{"formula": "Nb3Te", "sg": "Pm-3n", "xc": "PBEsol", "calculated energy band gap [eV]": 0.00, "measured": "band gap 0 eV (A15, a metal, no gap)"}